First-principles data

crystal	space group	case	theory	result
RhGaS	Pmn21	+1% uniaxial strain along [010]	r2SCAN	softest optical mode frequency at q = 0 (negative if unstable) 85.60 1/cm
PbSnSSe	P2/m, No. 10	ε_biax = -0.8% in the (010) plane	MACE-MPA-0 (machine-learned potential)	softest optical mode frequency at q = 0 (negative if unstable) -69.08 1/cm
In₂SnSTe₂	P3m1, No. 156	lattice parameters set to In₂GeSTe₂ values	r2SCAN	softest optical mode frequency at q = 0 (negative if unstable) 35.72 1/cm
YPt2Pd	P4/mmm	-	PBEsol	softest optical mode frequency at q = 0 (negative if unstable) 118.3 1/cm; ρab (phonon-limited, 300 K) 12.87 μΩ-cm; ρc (phonon-limited, 300 K) 14.79 μΩ-cm; electron-phonon coupling strength λ 0.240; conduction-electron mean free path at 300 K 11.87 nm
ScW5	Cmmm	-	HSE06	softest optical mode frequency at q = 0 (negative if unstable) 142.3 1/cm
RbCaSbI₆	P312, No. 149	+1.5% biaxial strain parallel to (0001), zero out-of-plane strain	r2SCAN	softest optical mode frequency at q = 0 (negative if unstable) 18.13 1/cm
Ti₂Pt	I4/mmm, No. 139	-	LDA	softest optical mode frequency at q = 0 (negative if unstable) 151.3 1/cm
HfSi₃C₄	R3m, No. 160	-	HSE06	softest optical mode frequency at q = 0 (negative if unstable) 52.25 1/cm